Computed values

r²SCAN-L gives substitutional Pb on the Si site (PbSi) in hexagonal Hf5Si3 (space group P63/mcm) (1 in 12) (remark: doubtful: it includes the strain energy of another functional's geometry) an energy of substitution of 2.33 eV.
HSE06 gives substitutional Pd on the Ag site (PdAg) (site 1 of 3) in orthorhombic SnAg4Sr2Ge3 (space group C222) (1 in 12) an energy of substitution of -1.09 eV.